Calculated properties

When the band of the O-H stretch of weakly hydrogen-bonded OH bonded to three La (the lower in wavenumber of 2 such; one mode per cell) at the reacting site before the step O-HfCl3* + H2O → O-HfCl2(OH)* + HCl (earlier: HfCl4 binds at O-H and loses Cl as HCl) on La₂O₃(0001) (hexagonal, hydroxylated, 10.0 OH/nm²) (1.2 nm² surface cell) is calculated with r2SCAN+rVV10 (remark: such values missed their lab check in r2SCAN+rVV10; one of several forms of this termination; rough for a hydrogen-bonded group), the anharmonic vibrational frequency in the Morse approximation is 3481 1/cm.
When SiCl2CH3 adsorbed on Ni/Si-terminated NiSi(010) (axes b < a < c) is calculated with r2SCAN+rVV10//rev-vdW-DF2 (remark: the same calculation in rev-vdW-DF2 missed its lab check), the formation energy relative to CH₄(g), SiH₄(g), HCl(g) and H₂(g) is -2.79 eV.
We ran r2SCAN on r2SCAN+rVV10 geometries on a free-standing (011) film of 8 cation layers cut from polar orthorhombic (Pca21) HfO2 (polar axis c, with 3 HCl taken up on each face per 37 Å² cell) (remark: not checked against measurements; it may have no barrier to the lower form; some molecules are loosely bound and turn easily; sensitive to the arrangement of H; only metastable) and found that its E_vac(P+ face) − E_vac(P− face) is -0.71 eV.
We ran r2SCAN meta-GGA on interstitial Au in MgO (Fm-3m) (in the lowest form on its migration path) (remark: a rival form or path lies close; not checked against measurements) and found that its trace of the relaxation volume tensor for q = -1, EF at the VBM is 45.4 Å³ and its ΔV_rel (q = -1, EF = EC) is 35.6 Å³.
When the ligand transfer F* + Si(CH3)4 → CH3* + SiF(CH3)3, which hands CH3 to a top Ga atom (originally bonded to 5 F) on amorphous GaF₃ (1.39 nm² supercell) is calculated with ωB97M-V//r2SCAN+rVV10 (remark: r2SCAN+rVV10 missed its lab check on barriers; one site of one small amorphous model; the product has a lower form), the overall barrier height with desorption, max(Ej − Ei) for state j after state i is 1.37 eV.
When the vapor-phase conversion of B(CH₃)₃ and GeH₄ into BH(CH₃)₂ and GeH₃CH₃ by exchange of ligands is calculated with ωB97X-D3(BJ), the S(products) − S(reactants) at 298 K and 1 bar is 21.9 J/(mol K) and the ΔZPE_rxn is 3.9 kJ mol⁻¹.
We ran r2SCAN meta-GGA on C on Si's site near the interface of pseudomorphic Si0.75Ge0.25 on Si(001) (d = 2.0 Å into Si from interface 1, 4 bonded Si neighbours) (remark: one site in one model; shallow levels aren't counted) and found that its thermodynamically stable charge state for all Fermi levels in the Si₀.₇₅Ge₀.₂₅ gap is 0.00 e.
We ran transition-state theory on r2SCAN+rVV10 on the reaction Si-O + HBr → Si-Br + H-O of one molecule with one Si-O bond in amorphous Si₃₆O₇₅H₆ cell representing SiO₂ with one OH per six silicon atoms (for cleavage of one 1.64 Å bond selected for a low transition-state energy, where the attacked Si has 4 O neighbors and the departing O has 2 Si neighbors, with an Si–O–Si angle of 125°) (remark: not checked against measurements; the glass is a bond-switching model; the highest of 2 saddles; rough, as the saddle's unstable mode wasn't resolved; a higher saddle may lie on the way; no tunnelling or back reaction) and found that its log10(A/s⁻¹) at 25 °C (ZPE term included in A) is 9.7, its log10(k/s⁻¹) at 400 °C, with the molecule already next to the bond is 2.0, its lg r at 400 °C (reaction frequency r per bond in s⁻¹, gas uptake equilibrated at 1 bar) is -1.1, its log10(A/s⁻¹) at 400 °C (ZPE term included in A) is 10.4, its log10(k/s⁻¹) at 900 °C, with the molecule already next to the bond is 5.8 and its lg r at 900 °C (reaction frequency r per bond in s⁻¹, gas uptake equilibrated at 1 bar) is 1.4.
When VCl₄ + Si₂Cl₆ → V(SiCl₃)Cl₃ + SiCl₄ (silylation, gas phase) is calculated with PBE0-D3(BJ)//ωB97X-D3(BJ) (remark: not checked against measurements), the activation enthalpy at 298 K relative to the separated reactants on the doublet surface is 205.9 kJ mol⁻¹.
When an interstitial H atom in alpha-quartz GeO₂ (P3₁21) (using elemental reference phases for the atomic chemical potentials) is calculated with HSE06 hybrid DFT (remark: not checked against measurements), the formation energy ΔEf with the Fermi level at the center of the bandgap is -0.61 eV.
We ran ωB97M(2) with measured sublimation enthalpies on the reaction MoCp2Cl2(g) + 5/4 H2O(g) → Mo(s) + 7/4 CpH(g) + 5/4 CO(g) + 2 HCl(g) (remark: the same calculation in ωB97M-V missed its lab check) and found that its heat of reaction at 298 K (ΔH) is 2.56 eV.
When Li on Ga's site next to P on N's site in wurtzite GaN (P63mc) (charge -2, C3v symmetry, local vibrational mode: the 7th highest of 7, in a phonon gap) is calculated with r2SCAN meta-GGA, the kinetic energy distribution (KED) fraction for one phosphorus atom 2.22 Å from the defect's lithium is 0.32, the squared amplitude of the normalized mass-weighted eigenvector on a nearby Ga atom (larger value of 2 such atoms) is 0.12, the fraction of the mode's kinetic energy localized on the defect's Li atom is 0.11 and the modal KE fraction (nearby Ga, lower value of 2) is 0.02.
When a neutral Pb atom on Si's site in clean Si(001)-(2×1) surface, εxx = εyy = +3.0% (2.51 nm² supercell) is calculated with RPBE//r2SCAN+rVV10 (remark: r2SCAN+rVV10 missed its lab check), the energy change on moving the atom from the ninth to the sixth layer is -0.03 eV.
We ran G0W0@ωB97X-D3(BJ)//ωB97X-D3(BJ) on gaseous ReOF4 (name: tetrafluorooxorhenium) (remark: not checked against measurements) and found that its binding energy of occupied level 13 counted down from the HOMO, degenerate levels counted once is 18.7 eV, its binding energy of occupied level 14 counted down from the HOMO, degenerate levels counted once is 31.6 eV, its binding energy of occupied level 15 counted down from the HOMO, degenerate levels counted once is 37.2 eV and its binding energy of occupied level 16 counted down from the HOMO, degenerate levels counted once is 37.8 eV.
We ran DD-r2SCAN on an interstitial C atom neighboring Sn on a lattice site in Si (total magnetic moment 0 μB for q = 0 and 1 μB for q = -1) (remark: such barriers missed their lab check, and real ones can be far lower) and found that its classical e⁻ capture barrier (CCD curve crossing, q_initial = 0) is 0.02 eV, its electron capture barrier from Marcus theory (initial charge state 0) is 0.01 eV and its Marcus barrier for hole capture in charge state -1 is 2.17 eV.
We ran r2SCAN + T-matrix on interstitial Ti in BN (F-43m) (neutral) (remark: not checked against measurements) and found that its lowest resonance frequency of phonon scattering from scattering phase shifts, sharp and broad resonances alike is 8.5 THz.
When anatase TiO2 with 1 Sc for Ti and 1 Sb for Ti in 16 formula units (lowest arrangement found, stress-free, space group Pm, the ideal anatase cell's axes a ≤ b, single domain at 0 K and fixed strain) is calculated with r2SCAN+rVV10 with PBEsol's Born charges and ε∞ (remark: this method missed its lab check), the average static dielectric constant is 48.4, the zero-frequency relative permittivity along a is 66.6, the total (electronic + ionic) dielectric constant along b is 54.1 and the zero-frequency relative permittivity for E ∥ c is 24.4.
When the reaction Si-C + CH3OH → Si-OCH3 + H-C of one molecule with one Si-C bond in amorphous Si₄₂C₁₀O₆₄ cell representing H-free SiOC with 9 at.% C (minimum from a search over such bonds) is calculated with PBE0-D3(BJ) on r2SCAN+rVV10 geometries (remark: the same calculation in r2SCAN+rVV10 missed its lab check on reaction energies; the glass is a bond-switching model), the reaction energy ΔE referenced to the isolated molecule and the bare glass, negative if favorable is -2.67 eV.
When Ga migration by the vacancy mechanism in W2C (P-31m) (on W's site, paired with a vacancy of W, rich limits set by the pure elements or spontaneous vacancies, ignoring other compounds) is calculated with PBEsol on r2SCAN geometries (remark: the same calculation in r2SCAN missed its lab check; diffusion in real samples may be far faster), the activation energy for diffusion including vacancy formation in the tungsten-rich limit is 4.32 eV and the activation energy for diffusion including vacancy formation in the carbon-rich limit is 4.22 eV.
When the AlHCl₂ + SiH₄ → AlH₂Cl + SiH₃Cl TS (ligand exchange, gas phase) (reaction path with 2S+1 = 1) is calculated with ωB97X-D3(BJ), the forming Si–Cl bond length is 2.37 Å and the Mayer bond order (MBO) of the Si–Cl bond being formed is 0.59.
We ran RPBE-D3//r2SCAN+rVV10 on Cl₂ on the bare (111) surface of bixbyite Y₂O₃ (coverage 0.52 per nm², reacted: split into Cl (on O) and Cl (on Y), 1 Cl-Cl bond opened) (remark: not checked against measurements; other products may be lower) and found that its adsorption energy of the reacted state relative to the gas-phase molecule (negative if exothermic) is -2.35 eV.
When a Ga atom (bonded to 5 O at 1.85 to 2.15 Å) in amorphous In-Ga-Zn oxide (In:Ga:Zn = 3:2:1) (defect-free, quenched sample 6) is calculated with r2SCAN with semicore states (remark: such values missed their lab check; a learned potential made the glass), the ⁷¹Ga C_Q is -6.2 MHz.
We ran ωB97X-D3(BJ) on the MoCl₃F···HF precursor complex on the gas-phase protolysis pathway to MoCl₂F₂ + HCl (triplet state) and found that its molybdenum–chlorine distance for the bond that the reaction cleaves is 2.27 Å, its Mayer bond order (MBO) of the Mo–Cl bond cleaved during the reaction is 1.01, its hydrogen–fluorine distance for the bond that the reaction cleaves is 0.94 Å, its Mayer bond order (MBO) of the H–F bond cleaved during the reaction is 0.91, its distance between the Mo and F atoms that become bonded in the reaction is 2.41 Å and its Mo-F MBO (bond formed on reaction) is 0.19.
When a free-standing 1.44 nm thick (110) film of cubic RuSi (Pm3̄m) (thickness of 7 atomic planes) is calculated with PBEsol on rescaled r2SCAN geometries, the density of states at the Fermi level is 0.273 states/(eV atom).
When a free-standing 2.85 nm thick (001) film of tetragonal TaP (I4₁md) (asymmetric slab of 20 atomic layers, Ta-terminated top surface, T = 300 K, transport along the higher-conductance in-plane <100> direction, projected onto atomic spheres) is calculated with r2SCAN meta-GGA (remark: magnetic here, unlike the bulk, perhaps spuriously; functionals differ widely on its moments), the ballistic conductance projected onto layer 7 from the top (Ta), normalised to the total is 4.3 %, the ballistic conductance projected onto layer 8 from the top (P), normalised to the total is 0.5 %, the ballistic conductance projected onto layer 9 from the top (Ta), normalised to the total is 3.2 %, the ballistic conductance projected onto layer 10 from the top (P), normalised to the total is 0.4 %, the ballistic conductance projected onto layer 11 from the top (Ta), normalised to the total is 3.2 % and the ballistic conductance projected onto layer 12 from the top (P), normalised to the total is 0.4 %.
We ran DFT (PBEsol) on randomly placed P atoms on Al sites in cubic NiAl (Pm3̄m) (2.8 defects per 100 lattice sites, i.e. 6% of the Al sublattice) and found that its D_calc is 6.12 g/cc and its volume change relative to the perfect crystal with the same number of lattice sites (uncertainty at least 0.5 percentage points) is -0.1 %.
When an ordered monolayer of the phosphonic acid C11H23O3P (R-PO(OH)2 → RPO3H* + ½ H2, R = undec-10-enyl) on clean Ta(110) (molecules packed at 5.21 per nm², 2 to a cell) is calculated with rev-vdW-DF2 (remark: not checked against measurements), the per-molecule reaction energy ΔEr (from the uncoated surface and gaseous reactant, ΔEr < 0 favorable) is -3.63 eV, the monolayer formation energy per unit area from the uncoated surface and the gas (negative if favourable) is -19.0 eV/nm² and the bare-substrate work function is 5.02 eV.
When SiH₂Cl/iPr-dad-covered CoSi₂(111) (Si-terminated, 0.7 iPr-dad/nm²) (1.49 nm² cell, iPr-dad: 1,4-diisopropyl-1,4-diazabutadiene) is calculated with r2SCAN+rVV10//rev-vdW-DF2 (remark: the same calculation in rev-vdW-DF2 missed its lab check on clean surfaces; the clean surface's cell may differ in width), the ΔE_ads relative to the clean surface (positive = weaker adsorption) is -0.19 eV.
We ran r2SCAN meta-GGA on Mn at the coincidence interface of Cu(111) with O-terminated α-Al2O3(0001) (most stable site, one solute atom per 0.72 nm², matched at 13:4 surface cells, rotated by 13.9°, Al2O3 strained by -4.2% and -4.2%) (remark: an idealized interface, with no sites tried inside the Al2O3; a lower, rearranged form isn't counted; the host has moments that may be an artifact) and found that its d_min(Mn-O) at the Mn solute is 1.87 Å, its d_min(Mn-Cu) at the Mn solute is 2.48 Å, its Bader charge of the Mn solute is 1.31 e, its m_Hirshfeld of the Mn solute is 3.53 Bohr magnetons and its Voronoi cell volume of the Mn solute is 10.5 Å³.
When O₂ on an otherwise clean Re(0001) surface (molecular adsorption, coverage 0.95 nm⁻²) is calculated with r2SCAN+rVV10 (remark: at best metastable, as a reacted form is lower in r2SCAN+rVV10), the sum of the net atomic Bader charges over the adsorbate is -0.61 e, the adsorbate-induced work function change is 0.37 eV and the absolute Hirshfeld spin moment of the adsorbate is 0.00 Bohr magnetons.
We ran r2SCAN+rVV10 on a slab model of the monoclinic ZrO₂ (111) surface (P21/c, free-standing, 6 cation layers) (unpassivated slab, 1 Ti in place of Zr per 49 Å² in-plane cell, dopants in the innermost layers) (remark: not checked against measurements) and found that its dopant solution energy (rutile TiO₂ consumed, monoclinic ZrO₂ formed) is 0.352 eV per Ti and its magnitude of the doping-induced change in the vacuum-level step is 0.20 eV.
We ran HSE06 hybrid DFT on Y on Mo's site beside a vacancy of Te in free-standing monolayer 2H-MoTe2 (remark: a lower bound, as the guest's own compounds aren't counted; not checked against measurements) and found that its uncharged-defect formation energy (Mo-rich, μ_Y from bulk hcp Y) is 0.62 eV and its uncharged-defect formation energy (Te-rich, μ_Y from bulk hcp Y) is 0.12 eV.